non-crystalline In–Ga–Zn oxide with [In]:[Ga]:[Zn] = 2:3:1, In atom (bonded to 5 O; 3.02 Å from the defect) at an O vacancy holding two H (charge +2; as one H on metal and a hydroxyl; the missing O was bonded to 2 In and 2 Ga; nearest metals Ga at 1.9 Å, Ga at 2.4 Å, In at 2.5 Å, In at 3.0 Å and In at 3.4 Å)
functional: LAK on r2SCAN geometries
remark: such values missed their lab check, which had only other elements; a learned potential made the glass
¹¹⁵In quadrupolar coupling constant C_Q: 305 MHz

non-crystalline In–Ga–Zn oxide with [In]:[Ga]:[Zn] = 3:1:1, In atom (bonded to 5 O; 2.74 Å from the defect) at interstitial H (charge +1; as a hydroxyl; nearest metals Zn at 2.4 Å, In at 2.6 Å, In at 2.7 Å, In at 2.8 Å and In at 3.4 Å)
functional: LAK on r2SCAN geometries
remark: such values missed their lab check, which had only other elements; a learned potential made the glass
¹¹⁵In quadrupolar coupling constant C_Q: 186 MHz

amorphous In-Zn oxide (In:Zn = 5:1), In atom (with a share of the trapped electrons; neighbours O at 2.19, 2.21, 2.22, 2.49 and 2.55 Å; nearest metal In at 2.81 Å; 3.54 Å from the defect) at interstitial H (charge -1; as a hydroxyl; nearest metals Zn at 2.4 Å, In at 2.6 Å, In at 2.9 Å, In at 3.0 Å and In at 3.0 Å)
functional: LAK on r2SCAN geometries
remark: such values missed their lab check, which had only other elements; a learned potential made the glass; the structure isn't a minimum in HSE06; it may ionize in a larger cell; metals trap two of the electrons, and in HSE06 such forms are almost never as stable as charge +1; includes a lasting rearrangement of the glass
¹¹⁵In quadrupolar coupling constant C_Q: -304 MHz
EFG tensor asymmetry: 0.42

amorphous oxide of In and Ga in the atomic ratio 2:1, In atom (bonded to 6 O; 2.73 Å from the defect) at interstitial H (charge +1; as a hydroxyl; nearest metals In at 2.5 Å, In at 2.7 Å, In at 2.7 Å, In at 2.8 Å and In at 2.9 Å)
functional: DFT (r2SCAN)
remark: such values missed their lab check, which had only other elements; a learned potential made the glass
¹¹⁵In quadrupolar coupling constant C_Q: -244 MHz
EFG tensor asymmetry: 0.57

amorphous oxide of In and Ga in the atomic ratio 1:2, In atom (bonded to 6 O at 2.10 to 2.47 Å), quenched structure 5, no defects
functional: HSE06 on r2SCAN geometries
remark: such values missed their lab check, which had only other elements; a learned potential made the glass
¹¹⁵In quadrupolar coupling constant C_Q: -241 MHz

non-crystalline In–Ga–Zn oxide with [In]:[Ga]:[Zn] = 3:2:1, In atom (bonded to 6 O at 2.13 to 2.32 Å), quenched structure 8, no defects
functional: HSE06 on r2SCAN geometries
remark: such values missed their lab check, which had only other elements; a learned potential made the glass
¹¹⁵In quadrupolar coupling constant C_Q: 200 MHz

amorphous oxide of In and Zn in the atomic ratio 1:2, In atom (bonded to 5 O at 2.06 to 2.29 Å), quenched structure 4, no defects
functional: DFT (r2SCAN)
remark: such values missed their lab check, which had only other elements; a learned potential made the glass
¹¹⁵In quadrupolar coupling constant C_Q: -74 MHz
EFG tensor asymmetry: 0.73

non-crystalline In–Ga–Zn oxide with [In]:[Ga]:[Zn] = 4:1:1, In atom (neighbours O at 2.01, 2.12, 2.12, 2.27 and 2.31 Å; nearest metal Zn at 3.01 Å; 2.61 Å from the defect) at an O vacancy (charge +2; the missing O was bonded to 3 In and 1 Ga; nearest metals Ga at 2.3 Å, In at 2.6 Å, In at 2.6 Å, In at 2.6 Å and Zn at 2.7 Å)
functional: LAK on r2SCAN geometries
remark: such values missed their lab check, which had only other elements; a learned potential made the glass; the sign means little, as η is near 1
¹¹⁵In quadrupolar coupling constant C_Q: -363 MHz
EFG tensor asymmetry: 0.94

amorphous oxide of In and Ga in the atomic ratio 3:1, In atom (bonded to 6 O and 1 H; to 6 O without the defect; 2.07 Å from the defect) at an O vacancy holding two H (charge +2; as one H on metal and a hydroxyl; the missing O was bonded to 3 In and 1 Ga; nearest metals In at 2.1 Å, Ga at 2.2 Å, In at 2.2 Å, In at 2.5 Å and In at 3.4 Å)
functional: HSE06 on r2SCAN geometries
remark: such values missed their lab check, which had only other elements; a learned potential made the glass
¹¹⁵In quadrupolar coupling constant C_Q: -62 MHz

amorphous oxide of In and Zn in the atomic ratio 1:1, In atom (bonded to 6 O; 3.84 Å from the defect) at interstitial H (charge -1; as H on metal; nearest metals Zn at 1.6 Å, In at 1.9 Å, Zn at 2.2 Å, In at 3.2 Å and In at 3.2 Å)
functional: LAK on r2SCAN geometries
remark: such values missed their lab check, which had only other elements; a learned potential made the glass; usually not the lowest form at this charge
¹¹⁵In quadrupolar coupling constant C_Q: 79 MHz

amorphous oxide of In and Zn in the atomic ratio 2:1, In atom (bonded to 6 O; 3.86 Å from the defect) at interstitial H (charge -1; as a hydroxyl; nearest metals Zn at 2.5 Å, Zn at 2.6 Å, In at 2.7 Å, In at 2.8 Å and In at 2.9 Å)
functional: HSE06 on r2SCAN geometries
remark: such values missed their lab check, which had only other elements; a learned potential made the glass; metals trap two of the electrons, and in HSE06 such forms are almost never as stable as charge +1; includes a lasting rearrangement of the glass
¹¹⁵In quadrupolar coupling constant C_Q: -204 MHz

non-crystalline In–Ga–Zn oxide with [In]:[Ga]:[Zn] = 2:1:3, In atom (bonded to 5 O; to 6 O without the defect; 2.37 Å from the defect) at an O vacancy holding one H (charge +1; as H on metal; the missing O was bonded to 2 In and 2 Zn; nearest metals Zn at 2.0 Å, In at 2.1 Å, In at 2.4 Å, Zn at 2.5 Å and Zn at 3.5 Å)
functional: DFT (r2SCAN)
remark: such values missed their lab check, which had only other elements; a learned potential made the glass
¹¹⁵In quadrupolar coupling constant C_Q: 207 MHz
EFG tensor asymmetry: 0.89

amorphous In-Ga oxide (In:Ga = 1:1), In atom (bonded to 5 O; 3.11 Å from the defect) at an O vacancy holding one H (charge +1; as H on metal; the missing O was bonded to 3 In and 1 Ga; nearest metals In at 2.5 Å, In at 2.5 Å, In at 2.7 Å, Ga at 2.7 Å and In at 3.0 Å)
functional: DFT (r2SCAN)
remark: such values missed their lab check, which had only other elements; a learned potential made the glass; includes a lasting rearrangement of the glass; the sign means little, as η is near 1
¹¹⁵In quadrupolar coupling constant C_Q: 159 MHz
EFG tensor asymmetry: 0.90

non-crystalline In–Ga–Zn oxide with [In]:[Ga]:[Zn] = 5:1:6, In atom (bonded to 6 O at 2.11 to 2.30 Å), quenched structure 6, no defects
functional: DFT (r2SCAN)
remark: such values missed their lab check, which had only other elements; a learned potential made the glass
¹¹⁵In quadrupolar coupling constant C_Q: -199 MHz
EFG tensor asymmetry: 0.62

a-In2O3, In atom (bonded to 6 O; to 5 O without the defect; 2.88 Å from the defect) at interstitial H (charge -1; as a hydroxyl; nearest metals In at 2.6 Å, In at 2.7 Å, In at 2.7 Å, In at 2.7 Å and In at 2.9 Å)
functional: HSE06 on r2SCAN geometries
remark: such values missed their lab check, which had only other elements; a learned potential made the glass; it may ionize in a larger cell; metals trap two of the electrons, and in HSE06 such forms are almost never as stable as charge +1
¹¹⁵In quadrupolar coupling constant C_Q: -221 MHz

non-crystalline In–Ga–Zn oxide with [In]:[Ga]:[Zn] = 10:1:1, In atom (bonded to 6 O; 3.81 Å from the defect) at interstitial H (charge +1; as a hydroxyl; nearest metals In at 2.4 Å, In at 2.6 Å, In at 2.7 Å, In at 2.8 Å and In at 3.1 Å)
functional: DFT (r2SCAN)
remark: such values missed their lab check, which had only other elements; a learned potential made the glass; the sign means little, as η is near 1
¹¹⁵In quadrupolar coupling constant C_Q: 212 MHz
EFG tensor asymmetry: 0.90

amorphous In-Ga-Zn oxide (In:Ga:Zn = 1:2:1), In atom (bonded to 6 O; 3.93 Å from the defect) at an O vacancy holding two H (charge 0; as two H on metals; the missing O was bonded to 2 In, 1 Ga and 1 Zn; nearest metals Zn at 2.1 Å, In at 2.2 Å, Ga at 2.3 Å, In at 2.4 Å and In at 3.3 Å)
functional: DFT (r2SCAN)
remark: such values missed their lab check, which had only other elements; a learned potential made the glass; the sign means little, as η is near 1
¹¹⁵In quadrupolar coupling constant C_Q: 226 MHz
EFG tensor asymmetry: 0.95